Relaxed structures from a DFT study of these cases:
- C on O's site with added F near the interface of amorphous SiO2 on amorphous InGaZnO4
- C on O's site near the interface of amorphous SiO2 on amorphous InGaZnO4

They can include metastable forms and reference structures, such as a clean host or a free molecule. Learned potentials proposed many of the starting structures, and made any amorphous part.

A periodic cell (CFGa20In20O149Si35Zn20, charge +3), relaxed in r2SCAN:
246
Lattice="11 0 0 0 11 0 0 0 26.3236" pbc="T T T"
O 6.881 4.513 0.014
Si 9.351 10.067 0.148
O 7.653 9.91 0.215
O 4.713 10.222 0.176
O 6.739 1.847 0.393
Zn 8.86 2.115 0.532
O 1.565 7.418 0.487
O 9.783 0.516 0.6
O 4.657 3.68 0.609
Zn 0.425 5.769 0.614
Ga 6.301 0.11 0.722
O 2.15 2.432 0.756
O 2.042 10.325 0.805
In 5.376 5.753 0.893
O 9.505 5.999 1.006
O 6.501 7.507 1.186
O 10.026 8.984 1.188
In 8.518 7.591 1.737
Ga 0.986 8.692 1.818
Zn 3.025 3.805 1.959
O 9.12 3.183 2.147
In 1.881 0.923 2.182
O 1.107 4.665 2.193
O 6.09 10.789 2.507
Zn 4.663 9.343 2.571
O 4.313 5.351 2.675
Ga 10.763 3.524 2.84
O 2.821 8.414 2.784
O 0.165 7.391 3.014
O 6.079 2.772 3.208
O 0.776 10.166 3.162
Zn 7.91 2.296 3.281
O 3.522 10.916 3.292
O 0.527 1.956 3.408
O 3.214 2.548 3.515
O 8.2 8.493 3.601
Zn 3.771 6.965 3.708
Ga 5.54 4.431 3.761
Zn 7.427 10.223 3.83
O 6.995 5.566 3.857
Zn 0.936 5.828 3.869
In 5.039 1.167 4.009
Ga 2.326 9.751 4.102
O 8.597 0.755 4.213
O 5.216 8.228 4.216
O 10.437 4.415 4.495
In 10.055 8.103 4.576
In 10.674 0.505 4.667
Zn 6.895 7.36 4.759
O 2.546 6.085 4.961
In 8.433 4.785 5.145
Ga 2.564 2.138 5.188
O 6.226 10.878 5.303
O 1.761 0.502 5.459
O 4.818 4.516 5.465
O 7.291 3.098 5.706
O 8.729 6.822 5.672
O 2.816 8.984 5.677
O 10.606 9.688 5.696
Zn 5.065 9.318 5.923
O 4.269 1.802 5.972
O 0.343 6.918 5.96
In 7.869 1.121 6.317
Zn 10.816 3.482 6.289
Ga 3.197 4.869 6.283
O 10.049 1.703 6.368
O 1.837 3.476 6.357
Ga 2.043 7.466 6.419
Ga 5.69 3.453 6.748
O 6.256 7.925 6.865
Ga 10.023 6.419 7.114
O 9.37 4.644 7.153
In 2.105 10.407 7.263
O 3.234 6.357 7.449
Zn 10.105 9.661 7.527
O 8.28 10.384 7.455
Ga 4.546 0.944 7.715
O 6.178 1.803 7.723
O 4.345 10.107 7.657
O 6.448 4.908 7.818
O 3.953 3.808 7.868
Zn 5.268 6.607 7.947
Ga 7.475 8.799 7.909
O 1.663 8.485 8.055
O 9.149 7.819 8.2
O 2.781 1.188 8.335
Zn 10.311 1.471 8.347
Ga 2.312 2.965 8.418
O 0.358 10.817 8.4
Ga 7.993 4.102 8.561
O 8.513 2.268 8.67
O 0.202 6.16 8.784
O 0.487 3.082 8.866
In 2.217 6.917 9.353
Ga 6.856 1.563 9.556
O 4.568 7.59 9.578
O 6.96 9.179 9.637
Zn 4.786 4.083 9.694
Ga 9.709 6.781 9.702
O 5.109 0.735 9.826
In 4.846 9.63 9.846
O 8.987 5.04 9.877
O 6.599 3.429 10.046
Zn 0.946 9.767 10.058
O 3.088 3.098 10.228
Ga 10.593 4.058 10.165
O 3.532 5.574 10.48
O 2.817 10.186 10.765
O 10.346 10.669 10.757
In 3.13 1.189 10.898
In 8.482 9.782 10.921
O 1.471 8.053 11.025
O 7.729 0.889 11.117
O 9.529 7.779 11.156
O 9.781 2.857 11.418
O 0.579 5.072 11.366
O 6.761 6.519 11.367
Ga 4.521 6.896 11.399
Zn 2.48 4.34 11.563
Ga 10.526 1.176 11.792
In 7.706 2.979 11.841
O 1.261 1.736 11.979
O 4.732 8.693 12.02
C 7.509 6.71 12.208
In 0.22 7.082 12.417
O 5.776 2.652 12.633
In 2.699 9.154 12.781
O 7.567 9.428 12.756
O 3.589 1.093 12.983
O 4.415 6.066 13.041
Zn 0.282 4.182 13.148
F 7.559 4.642 13.082
O 9.819 0.24 13.315
Zn 7.827 0.362 13.356
O 2.283 4.511 13.466
O 2.085 7.187 13.536
O 5.926 0.137 13.558
Si 5.055 1.512 13.558
O 10.305 8.569 13.639
Ga 5.722 9.267 13.566
O 10.2 5.721 13.71
Zn 8.45 7.958 13.692
O 1.238 10.39 13.773
Si 3.061 5.902 13.941
In 1.773 1.546 14.043
O 8.109 2.234 14.13
Si 10.672 10.065 14.114
O 10.818 2.666 14.164
O 4.011 9.368 14.522
O 6.545 7.935 14.564
In 6.4 3.643 14.706
O 4.978 2.222 14.986
Si 9.449 2.626 15.031
Si 9.7 5.601 15.254
O 9.03 4.136 15.514
O 6.251 5.407 15.542
O 3.384 5.829 15.518
O 8.554 6.753 15.46
Si 6.892 6.835 15.711
O 10.224 10.185 15.656
O 2.075 2.098 15.915
Si 4.011 9.785 16.123
O 10.971 5.77 16.195
O 9.643 1.659 16.29
O 5.356 10.65 16.316
O 2.701 10.639 16.509
O 7.84 10.834 16.637
Si 9.425 0.106 16.728
O 4.438 3.864 16.998
Si 3.545 5.208 17.018
Si 2.435 1.133 17.148
O 4.14 8.522 17.1
O 6.559 7.428 17.157
Si 6.437 0.274 17.33
O 6.285 1.899 17.382
O 2.049 4.918 17.586
Si 0.556 5.532 17.686
Si 4.937 2.653 17.943
O 3.751 1.562 17.999
O 4.337 6.192 18.035
Si 5.147 7.582 17.955
O 1.226 1.118 18.201
O 9.979 10.796 18.193
O 0.603 7.004 18.349
O 10.55 4.556 18.496
O 6.293 10.69 18.828
Si 10.928 0.778 19.078
O 10.008 2.087 19.341
O 5.355 3.224 19.394
O 5.622 8.19 19.376
O 2.593 8.116 19.727
Si 10.314 3.602 19.789
Si 1.138 7.402 19.812
Si 5.769 9.699 19.992
O 0.376 0.073 20.442
O 3.122 4.099 20.398
O 0.127 8.439 20.531
O 4.262 10.029 20.495
O 0.663 3.511 20.658
Si 4.698 3.941 20.671
O 9.114 4.184 20.733
O 1.28 6.048 20.677
O 5.266 5.444 20.902
Si 3.288 8.846 21.009
Si 1.764 4.575 21.107
O 6.694 9.796 21.306
Si 0.576 9.768 21.359
O 2.109 9.56 21.848
O 4.035 7.69 21.882
O 4.955 3.066 22.005
Si 5.006 6.43 22.155
Si 8.823 3.989 22.311
O 7.533 3.062 22.549
O 6.466 6.981 22.543
O 1.943 4.592 22.704
O 10.713 9.951 22.685
Si 6.672 10.396 22.83
O 6.016 0.871 22.852
O 8.89 8.068 22.922
Si 6.087 2.464 22.982
O 10.175 3.43 23.003
O 8.546 5.416 23.118
O 8.231 10.615 23.238
Si 7.861 6.899 23.302
O 4.378 5.521 23.376
Si 9.393 9.528 23.456
Si 2.923 4.99 23.904
O 5.94 9.439 23.892
O 5.757 2.89 24.52
Si 10.583 3.393 24.573
O 2.311 6.29 24.675
O 0.737 2.292 24.837
O 2.969 3.651 24.843
O 7.593 6.945 24.92
O 9.765 9.489 25.024
O 2.843 9.028 25.062
O 2.993 0.858 25.176
O 10.903 4.864 25.225
O 9.123 3.11 25.281
Si 2.244 2.311 25.449
In 8.711 5.209 25.616
In 6.109 8.42 25.612
Si 2.737 7.502 25.651
Si 3.133 10.397 25.91
Si 5.952 3.171 26.091
O 4.289 7.188 26.116

A periodic cell (CFGa20In20O149Si35Zn20, charge +3), relaxed in r2SCAN:
246
Lattice="11 0 0 0 11 0 0 0 26.3236" pbc="T T T"
O 6.874 4.525 0.014
Si 9.343 10.076 0.149
O 7.646 9.915 0.22
O 4.716 10.239 0.152
O 6.735 1.86 0.395
Zn 8.86 2.133 0.531
O 1.556 7.433 0.477
O 9.773 0.529 0.586
O 4.649 3.691 0.601
Zn 0.412 5.785 0.614
Ga 6.298 0.121 0.719
O 2.15 2.443 0.751
O 2.049 10.336 0.803
In 5.363 5.765 0.884
O 9.491 6.027 0.992
O 6.473 7.529 1.19
O 10.021 9.001 1.197
In 8.496 7.613 1.724
Ga 0.986 8.703 1.811
Zn 3.026 3.814 1.955
O 9.124 3.204 2.145
In 1.9 0.933 2.183
O 1.109 4.679 2.188
O 6.093 10.789 2.504
Zn 4.685 9.334 2.578
O 4.319 5.356 2.678
Ga 10.769 3.534 2.837
O 2.843 8.412 2.776
O 0.184 7.398 3.012
O 6.079 2.778 3.204
O 0.788 10.166 3.159
Zn 7.913 2.317 3.28
O 3.534 10.916 3.293
O 0.527 1.959 3.39
O 3.213 2.549 3.509
O 8.202 8.502 3.596
Zn 3.779 6.966 3.717
Ga 5.551 4.439 3.761
Zn 7.445 10.238 3.823
O 7.006 5.571 3.86
Zn 0.95 5.834 3.871
In 5.048 1.17 4.009
Ga 2.34 9.743 4.09
O 8.604 0.773 4.205
O 5.226 8.225 4.233
O 10.454 4.423 4.498
In 10.063 8.111 4.564
In 10.682 0.518 4.659
Zn 6.911 7.366 4.762
O 2.554 6.091 4.974
In 8.45 4.796 5.149
Ga 2.576 2.144 5.188
O 6.245 10.886 5.3
O 1.762 0.514 5.454
O 4.827 4.52 5.467
O 7.303 3.111 5.695
O 8.738 6.836 5.668
O 2.812 8.988 5.676
O 10.572 9.707 5.686
Zn 5.09 9.323 5.924
O 4.277 1.804 5.971
O 0.352 6.946 5.965
In 7.885 1.135 6.311
Zn 10.825 3.492 6.302
Ga 3.21 4.875 6.291
O 10.059 1.712 6.364
O 1.853 3.481 6.363
Ga 2.054 7.474 6.437
Ga 5.71 3.469 6.749
O 6.268 7.938 6.892
Ga 10.033 6.438 7.115
O 9.386 4.665 7.157
In 2.117 10.416 7.251
O 3.243 6.358 7.465
Zn 10.095 9.688 7.52
O 8.269 10.416 7.492
O 4.362 10.111 7.643
Ga 4.562 0.951 7.716
O 6.193 1.821 7.715
O 6.461 4.92 7.82
O 3.972 3.816 7.881
Ga 7.485 8.815 7.936
Zn 5.283 6.606 7.957
O 1.703 8.5 8.074
O 9.165 7.843 8.197
O 2.792 1.189 8.331
Zn 10.318 1.475 8.349
Ga 2.324 2.967 8.406
O 0.372 10.824 8.382
Ga 7.996 4.124 8.586
O 8.535 2.298 8.658
O 0.225 6.194 8.79
O 0.498 3.094 8.852
In 2.252 6.936 9.378
Ga 6.879 1.583 9.537
O 4.566 7.566 9.605
Zn 4.809 4.048 9.717
Ga 9.73 6.82 9.701
O 6.966 9.165 9.672
O 5.117 0.731 9.794
In 4.854 9.614 9.802
O 9.002 5.08 9.87
Zn 0.944 9.776 10.041
O 6.634 3.441 10.065
Ga 10.58 4.064 10.136
O 3.1 3.09 10.222
O 3.539 5.569 10.569
O 2.861 10.16 10.735
O 10.345 10.704 10.721
In 3.163 1.171 10.881
O 1.459 8.078 11.034
In 8.471 9.835 10.968
O 7.711 0.883 11.073
O 9.523 7.806 11.164
O 0.578 5.07 11.346
O 6.776 6.596 11.342
O 9.799 2.869 11.421
Ga 4.562 6.845 11.448
Zn 2.426 4.289 11.55
Ga 10.544 1.179 11.806
In 7.7 2.893 11.927
O 1.294 1.724 11.967
O 4.74 8.595 12.094
C 7.546 6.752 12.173
In 0.229 7.072 12.403
O 5.644 2.619 12.506
In 2.722 9.182 12.761
O 7.571 9.443 12.826
O 3.59 0.939 12.969
F 7.357 4.665 13
Zn 0.183 4.12 13.072
O 4.473 5.811 13.127
O 9.852 0.159 13.282
Si 5.022 1.497 13.542
O 2.241 4.437 13.472
O 2.176 7.127 13.452
Zn 7.868 0.304 13.575
Ga 5.725 9.265 13.624
O 5.94 0.159 13.657
O 10.203 5.712 13.674
Zn 8.469 7.946 13.715
O 10.346 8.52 13.675
O 1.27 10.361 13.789
In 1.796 1.544 14.043
O 8.179 2.194 13.965
Si 3.011 5.815 13.955
O 10.831 2.611 14.129
Si 10.706 10.028 14.123
In 5.611 4.157 14.211
O 4 9.338 14.539
O 6.524 7.878 14.563
O 4.8 2.388 14.853
Si 9.418 2.618 14.958
Si 9.713 5.586 15.228
O 8.568 6.746 15.445
O 9.092 4.123 15.46
O 3.384 5.743 15.518
O 6.309 5.358 15.607
Si 6.909 6.806 15.732
O 10.23 10.17 15.655
O 2.034 2.046 15.938
Si 3.989 9.759 16.14
O 9.587 1.646 16.223
O 10.983 5.806 16.17
O 5.317 10.652 16.305
O 2.672 10.59 16.544
O 7.812 10.809 16.551
Si 9.398 0.107 16.691
O 4.377 3.831 17.021
Si 3.518 5.183 17.063
O 4.161 8.494 17.105
Si 2.409 1.091 17.172
O 6.587 7.418 17.174
Si 6.428 0.251 17.301
O 6.254 1.86 17.376
O 2.016 4.949 17.615
Si 0.52 5.567 17.678
Si 4.923 2.621 17.939
O 3.731 1.529 18.008
O 4.345 6.174 18.037
Si 5.168 7.558 17.964
O 1.202 1.074 18.23
O 9.91 10.825 18.176
O 0.57 7.039 18.34
O 10.507 4.596 18.482
O 6.336 10.629 18.788
Si 10.871 0.785 19.075
O 9.98 2.119 19.311
O 5.342 3.203 19.39
O 5.631 8.159 19.392
O 2.582 8.14 19.697
Si 10.284 3.63 19.769
Si 1.131 7.419 19.799
Si 5.79 9.68 19.976
O 3.107 4.074 20.39
O 0.27 0.081 20.456
O 0.124 8.442 20.539
O 4.28 10.034 20.454
O 0.637 3.534 20.632
O 1.297 6.058 20.646
Si 4.686 3.931 20.661
O 9.094 4.205 20.73
O 5.235 5.444 20.881
Si 3.286 8.871 20.974
Si 1.753 4.579 21.087
O 6.705 9.803 21.293
Si 0.559 9.781 21.357
O 2.113 9.616 21.797
O 4.018 7.708 21.855
O 4.952 3.072 22.004
Si 4.984 6.44 22.129
Si 8.813 4.003 22.309
O 7.529 3.068 22.548
O 6.45 6.981 22.515
O 1.924 4.604 22.687
O 10.736 9.921 22.714
O 6.022 0.876 22.847
Si 6.686 10.404 22.817
O 8.871 8.072 22.921
Si 6.084 2.47 22.979
O 10.168 3.45 22.999
O 8.528 5.426 23.123
O 8.246 10.625 23.22
Si 7.834 6.908 23.295
O 4.355 5.539 23.355
Si 9.393 9.524 23.459
Si 2.904 5.005 23.887
O 5.957 9.44 23.874
O 5.754 2.896 24.517
Si 10.574 3.409 24.569
O 2.294 6.307 24.658
O 0.727 2.307 24.835
O 2.955 3.668 24.831
O 7.557 6.953 24.912
O 9.747 9.48 25.03
O 2.837 9.043 25.052
O 2.983 0.873 25.166
O 10.894 4.878 25.224
O 9.113 3.125 25.276
Si 2.236 2.326 25.443
In 8.7 5.226 25.605
Si 2.725 7.514 25.638
In 6.088 8.437 25.606
Si 3.13 10.412 25.9
Si 5.948 3.181 26.088
O 4.277 7.195 26.101

A periodic cell (CFGa20In20O149Si35Zn20, charge +3), relaxed in r2SCAN:
246
Lattice="11 0 0 0 11 0 0 0 26.3236" pbc="T T T"
O 4.733 10.227 0.127
Si 9.329 10.048 0.161
O 7.634 9.901 0.254
O 6.744 1.842 0.366
O 9.779 0.508 0.542
Zn 8.865 2.114 0.528
O 1.563 7.43 0.486
O 4.661 3.665 0.574
Zn 0.418 5.778 0.631
Ga 6.292 0.117 0.732
O 2.161 2.441 0.763
O 2.069 10.341 0.813
In 5.37 5.736 0.859
O 9.495 6.01 0.998
O 6.492 7.485 1.181
O 10.017 8.99 1.217
In 8.501 7.588 1.754
Ga 0.987 8.693 1.836
Zn 3.027 3.812 1.967
O 9.121 3.184 2.14
In 1.899 0.93 2.199
O 1.103 4.671 2.201
O 6.076 10.791 2.514
Zn 4.668 9.342 2.621
O 4.319 5.347 2.659
Ga 10.76 3.524 2.847
O 2.825 8.416 2.796
O 0.168 7.388 3.026
O 6.07 2.782 3.188
O 0.784 10.171 3.164
Zn 7.905 2.323 3.294
O 3.526 10.914 3.325
O 0.52 1.953 3.404
O 3.202 2.542 3.515
O 8.193 8.503 3.61
Zn 3.769 6.956 3.708
Ga 5.559 4.447 3.753
O 7.013 5.581 3.848
Zn 7.437 10.243 3.833
Zn 0.93 5.821 3.892
In 5.04 1.183 4.02
Ga 2.32 9.75 4.12
O 8.6 0.776 4.214
O 5.212 8.216 4.246
O 10.442 4.411 4.509
In 10.05 8.099 4.585
In 10.675 0.525 4.688
Zn 6.901 7.369 4.777
O 2.543 6.1 4.971
Ga 2.567 2.149 5.201
In 8.444 4.8 5.157
O 6.231 10.892 5.302
O 1.756 0.519 5.484
O 4.829 4.538 5.455
O 7.292 3.119 5.669
O 8.717 6.833 5.685
O 2.799 8.988 5.697
O 10.593 9.697 5.683
Zn 5.071 9.334 5.933
O 4.272 1.825 5.978
O 0.328 6.911 5.986
In 7.867 1.149 6.318
Zn 10.811 3.49 6.332
Ga 3.217 4.903 6.289
O 10.038 1.714 6.399
O 1.849 3.503 6.359
Ga 2.026 7.473 6.445
Ga 5.707 3.488 6.749
O 6.264 7.977 6.908
Ga 10.002 6.431 7.146
O 9.362 4.657 7.178
In 2.127 10.419 7.29
O 3.226 6.38 7.472
Zn 10.104 9.696 7.512
O 8.285 10.437 7.474
O 4.341 10.146 7.64
Ga 4.58 0.983 7.724
O 6.211 1.853 7.708
O 6.454 4.946 7.811
O 3.973 3.854 7.866
Zn 5.272 6.643 7.967
Ga 7.473 8.866 7.952
O 1.633 8.487 8.064
O 9.145 7.876 8.183
O 2.794 1.246 8.342
Zn 10.293 1.489 8.408
Ga 2.315 3.031 8.38
O 0.366 10.842 8.383
Ga 7.956 4.136 8.611
O 8.523 2.319 8.738
O 0.487 3.147 8.831
O 0.148 6.171 8.852
In 2.237 6.999 9.416
Ga 6.871 1.619 9.61
O 4.577 7.619 9.589
Zn 4.771 4.157 9.717
Ga 9.646 6.912 9.727
O 6.99 9.264 9.691
O 5.135 0.76 9.769
In 4.859 9.653 9.823
O 8.93 5.163 9.875
Ga 10.612 4.257 10.04
O 6.55 3.427 10.062
Zn 0.865 9.827 10.066
O 3.066 3.175 10.214
O 3.489 5.661 10.574
O 2.808 10.19 10.575
In 3.078 1.209 10.732
O 10.322 10.903 10.708
In 8.493 9.911 11.009
O 9.565 7.977 11.138
O 1.449 8.164 11.071
O 7.675 1.033 11.241
O 0.573 5.205 11.331
O 6.281 5.856 11.26
O 9.848 3.046 11.431
Ga 4.638 6.891 11.437
Zn 2.396 4.375 11.56
Ga 10.571 1.349 11.841
O 1.358 1.839 12.043
In 7.678 3.197 11.974
C 7.194 5.433 11.959
O 4.766 8.688 12.069
In 0.177 7.198 12.422
O 3.756 0.666 12.633
F 7.843 6.402 12.625
In 2.753 9.346 12.691
O 5.652 2.793 12.831
O 7.552 9.583 12.863
Zn 0.076 4.166 12.957
O 4.329 5.978 13.157
O 9.87 0.31 13.289
Zn 7.83 0.551 13.367
Si 4.903 1.457 13.458
O 2.181 4.571 13.491
O 2.047 7.32 13.58
Ga 5.736 9.372 13.618
O 10.229 5.786 13.684
O 10.342 8.688 13.682
O 1.315 10.504 13.782
O 5.959 0.302 13.876
O 8.232 2.4 13.908
Si 2.884 5.993 13.944
Zn 8.482 8.35 14.043
In 1.867 1.707 14.121
Si 10.753 10.194 14.113
O 10.872 2.733 14.169
In 4.976 4.123 14.478
O 4.006 9.425 14.518
O 4.004 2.255 14.592
O 6.556 8.022 14.647
O 6.512 5.285 14.928
Si 9.443 2.728 14.962
Si 9.74 5.668 15.226
O 9.131 4.217 15.518
O 3.393 5.733 15.503
Si 6.886 6.7 15.547
O 8.568 6.804 15.461
O 10.268 10.282 15.65
O 1.663 1.853 16.105
Si 3.988 9.711 16.14
O 9.508 1.731 16.217
O 0.002 5.899 16.18
O 5.319 10.561 16.416
O 7.831 10.815 16.561
Si 9.404 0.188 16.68
O 2.699 10.515 16.658
O 4.449 3.881 16.832
O 4.161 8.338 16.954
Si 3.442 5.174 17.06
O 6.423 6.933 17.06
O 6.206 1.869 17.245
Si 6.453 0.253 17.299
Si 2.326 0.995 17.273
O 1.961 4.814 17.554
Si 0.503 5.549 17.672
O 3.68 1.628 17.928
Si 4.912 2.644 17.854
Si 5.123 7.441 17.891
O 4.182 6.129 18.12
O 9.919 10.866 18.157
O 0.665 6.997 18.351
O 1.308 0.889 18.512
O 10.468 4.613 18.479
O 6.415 10.736 18.829
Si 10.846 0.743 19.162
O 5.712 8.194 19.194
O 10.007 2.122 19.302
O 5.326 3.295 19.264
O 2.64 8.154 19.667
Si 10.276 3.635 19.766
Si 1.214 7.398 19.804
Si 5.852 9.671 19.91
O 3.112 3.971 20.412
O 4.342 10.026 20.376
O 0.19 8.398 20.547
O 0.043 0.03 20.584
O 0.633 3.558 20.617
Si 4.703 3.926 20.618
O 9.092 4.19 20.74
O 1.426 6.05 20.655
O 5.183 5.46 20.835
Si 3.327 8.907 20.937
Si 1.781 4.547 21.1
O 6.736 9.708 21.252
Si 0.563 9.739 21.395
O 2.155 9.694 21.718
O 4.056 7.747 21.83
O 5.066 3.038 21.911
Si 4.973 6.44 22.108
Si 8.844 3.972 22.325
O 6.457 6.923 22.487
O 7.598 2.993 22.569
O 1.917 4.569 22.701
O 6.078 0.817 22.785
O 10.844 9.745 22.817
Si 6.756 10.347 22.766
Si 6.136 2.411 22.945
O 8.878 8.009 22.902
O 10.213 3.446 23.002
O 8.522 5.381 23.138
O 8.331 10.577 23.115
O 4.335 5.53 23.318
Si 7.827 6.866 23.293
Si 9.421 9.444 23.462
Si 2.896 5.003 23.892
O 6.058 9.396 23.854
O 5.749 2.836 24.473
Si 10.599 3.403 24.58
O 2.297 6.315 24.65
O 0.749 2.299 24.844
O 2.965 3.673 24.842
O 7.548 6.925 24.904
O 9.678 9.405 25.048
O 2.838 9.043 25.055
O 3.003 0.875 25.173
O 10.914 4.873 25.233
O 9.137 3.115 25.277
Si 2.254 2.325 25.457
In 8.712 5.213 25.609
Si 2.729 7.514 25.643
In 6.109 8.43 25.617
Si 3.14 10.411 25.905
Si 5.95 3.153 26.046
O 4.283 7.187 26.094
O 6.87 4.501 26.276

A periodic cell (CFGa20In20O149Si35Zn20, charge +3), relaxed in r2SCAN:
246
Lattice="11 0 0 0 11 0 0 0 26.3236" pbc="T T T"
O 4.759 10.217 0.107
Si 9.353 10.039 0.184
O 7.658 9.887 0.265
O 6.758 1.825 0.355
Zn 8.88 2.099 0.524
O 1.576 7.415 0.483
O 9.799 0.496 0.588
O 4.683 3.653 0.584
Ga 6.307 0.101 0.737
Zn 0.429 5.762 0.657
O 2.182 2.418 0.764
O 2.1 10.322 0.804
In 5.378 5.725 0.87
O 9.502 5.993 1.011
O 6.484 7.485 1.194
O 10.029 8.966 1.231
In 8.498 7.576 1.741
Ga 1.003 8.661 1.837
Zn 3.04 3.787 1.969
In 1.923 0.898 2.192
O 9.136 3.147 2.152
O 1.115 4.635 2.207
O 6.082 10.748 2.515
Zn 4.687 9.298 2.647
O 4.335 5.316 2.671
O 2.859 8.377 2.8
Ga 10.777 3.482 2.854
O 0.203 7.348 3.024
O 0.803 10.138 3.141
O 6.077 2.728 3.18
Zn 7.913 2.274 3.29
O 3.536 10.876 3.333
O 0.554 1.92 3.427
O 3.215 2.503 3.502
O 8.203 8.453 3.616
Zn 3.789 6.92 3.728
Ga 5.568 4.391 3.752
Zn 7.438 10.188 3.834
O 7.015 5.532 3.866
Zn 0.939 5.775 3.905
In 5.046 1.141 4.035
Ga 2.325 9.715 4.122
O 8.603 0.719 4.195
O 5.237 8.17 4.295
O 10.452 4.362 4.511
In 10.06 8.034 4.578
In 10.668 0.464 4.661
Zn 6.927 7.32 4.802
O 2.567 6.031 4.973
Ga 2.532 2.083 5.163
In 8.451 4.745 5.156
O 6.244 10.848 5.312
O 1.733 0.45 5.473
O 4.833 4.442 5.455
O 7.292 3.051 5.661
O 8.726 6.79 5.706
O 2.788 8.927 5.686
O 10.633 9.635 5.66
O 4.21 1.723 5.966
O 0.343 6.85 5.954
Zn 5.117 9.278 5.979
In 7.871 1.084 6.314
O 1.854 3.438 6.35
Zn 10.811 3.416 6.336
Ga 3.233 4.824 6.29
O 10.032 1.639 6.381
Ga 2.05 7.394 6.42
Ga 5.742 3.457 6.763
O 6.325 7.941 6.985
O 9.364 4.591 7.139
Ga 10.038 6.346 7.138
In 2.07 10.33 7.271
O 3.292 6.316 7.452
Zn 10.119 9.591 7.476
O 8.313 10.36 7.462
O 4.302 10.065 7.641
Ga 4.506 0.908 7.692
O 6.145 1.786 7.677
O 6.481 4.911 7.792
O 3.975 3.767 7.883
Zn 5.315 6.596 7.989
O 1.654 8.39 8.048
Ga 7.558 8.789 8.04
Ga 2.301 2.941 8.345
O 9.304 7.816 8.25
O 2.72 1.14 8.351
Zn 10.214 1.399 8.388
O 0.314 10.762 8.412
Ga 7.989 4.155 8.63
O 8.45 2.3 8.67
O 0.314 5.907 8.706
O 0.474 2.982 8.767
In 2.284 6.88 9.361
Ga 6.753 1.653 9.5
O 4.53 7.581 9.605
O 4.989 0.724 9.717
O 6.968 9.318 9.708
Zn 4.694 4.086 9.767
O 9.082 5.101 9.809
Ga 10.009 6.853 9.763
In 4.836 9.609 9.818
Ga 10.664 4.13 9.937
O 6.515 3.464 10.102
Zn 0.716 9.728 10.061
O 2.975 3.103 10.211
O 0.529 7.794 10.613
In 2.978 1.087 10.698
O 3.535 5.623 10.669
O 2.61 9.974 10.692
O 10.24 10.779 10.827
O 7.452 0.983 11.083
O 6.765 6.652 11.102
O 8.825 7.511 11.094
In 8.302 10.086 11.124
O 9.832 2.798 11.314
O 0.485 5.069 11.365
Ga 4.846 6.861 11.455
Zn 2.294 4.315 11.555
C 7.741 7.098 11.772
In 7.658 2.877 11.95
Ga 10.645 1.223 11.965
O 1.421 1.727 12.143
O 4.814 8.695 12.101
O 3.917 0.548 12.496
F 8.235 4.698 12.633
In 0.327 7.104 12.581
Zn 10.269 4.208 12.709
O 5.704 2.728 12.802
In 2.912 9.533 12.831
O 7.565 9.672 13.03
O 4.567 5.863 13.15
O 2.292 7.23 13.281
O 9.866 0.269 13.401
Si 4.918 1.405 13.427
O 2.375 4.491 13.509
O 10.163 8.578 13.491
Zn 8.273 7.835 13.576
Ga 5.771 9.354 13.685
O 10.309 5.813 13.806
O 1.237 10.198 13.757
Si 3.09 5.933 13.878
O 5.928 0.3 14.017
O 10.776 2.874 14.049
Zn 7.886 0.376 14.052
O 8.192 2.293 14.07
Si 10.685 10.008 14.085
In 1.851 2.382 14.162
In 5.214 4.072 14.411
O 4.013 2.283 14.491
O 6.448 7.881 14.594
O 4.055 9.404 14.616
Si 9.46 2.722 15.014
O 6.482 5.236 15.335
Si 9.736 5.673 15.319
O 3.414 5.87 15.48
O 8.55 6.794 15.464
O 9.17 4.197 15.617
O 10.213 10.089 15.643
Si 6.889 6.736 15.651
O 1.699 2.064 16.122
O 9.732 1.655 16.189
Si 3.987 9.773 16.217
O 10.98 5.971 16.27
O 5.349 10.569 16.498
O 7.854 10.943 16.472
O 2.703 10.655 16.593
Si 9.481 0.122 16.654
O 4.428 3.893 16.778
Si 3.501 5.242 17.006
O 6.494 7.211 17.127
O 4.09 8.441 17.106
Si 2.331 1.119 17.238
Si 6.489 0.305 17.325
O 6.212 1.912 17.257
O 2.022 4.901 17.532
Si 0.557 5.596 17.722
Si 4.913 2.709 17.842
Si 5.138 7.535 17.949
O 3.685 1.689 17.951
O 4.29 6.15 18.074
O 9.922 10.837 18.159
O 1.281 0.947 18.443
O 0.715 7.034 18.422
O 10.549 4.619 18.516
O 6.512 10.755 18.844
Si 10.852 0.751 19.142
O 5.351 3.381 19.237
O 10.004 2.125 19.306
O 5.705 8.235 19.292
O 2.697 8.165 19.746
Si 10.314 3.631 19.784
Si 1.271 7.407 19.877
Si 5.896 9.725 19.95
O 3.136 3.961 20.411
O 4.387 10.094 20.423
O 0.097 0.035 20.554
O 0.664 3.528 20.642
Si 4.729 3.972 20.608
O 0.247 8.4 20.628
O 1.463 6.037 20.698
O 9.133 4.206 20.751
O 5.161 5.519 20.841
Si 3.38 8.962 20.992
Si 1.811 4.524 21.118
O 6.792 9.761 21.282
Si 0.607 9.776 21.42
O 2.197 9.755 21.754
O 5.124 3.078 21.89
O 4.104 7.812 21.905
Si 4.995 6.477 22.136
Si 8.883 3.996 22.336
O 6.494 6.927 22.503
O 7.636 3.021 22.586
O 1.961 4.531 22.716
O 6.101 0.851 22.807
O 10.862 9.819 22.829
Si 6.786 10.384 22.802
Si 6.168 2.446 22.947
O 8.905 8.048 22.923
O 10.248 3.462 23.013
O 8.572 5.41 23.149
O 8.355 10.617 23.174
O 4.362 5.546 23.335
Si 7.865 6.891 23.309
Si 9.453 9.482 23.487
Si 2.927 4.994 23.904
O 6.081 9.416 23.868
O 5.771 2.872 24.472
Si 10.626 3.4 24.591
O 2.307 6.304 24.646
O 0.775 2.294 24.845
O 2.996 3.668 24.861
O 7.579 6.937 24.92
O 2.858 9.028 25.047
O 9.729 9.42 25.068
O 3.025 0.864 25.164
O 9.161 3.104 25.28
O 10.935 4.866 25.255
Si 2.28 2.314 25.458
In 8.731 5.205 25.613
Si 2.741 7.502 25.64
In 6.112 8.426 25.621
Si 3.165 10.398 25.893
Si 5.971 3.149 26.052
O 4.295 7.17 26.091
O 6.894 4.496 26.296
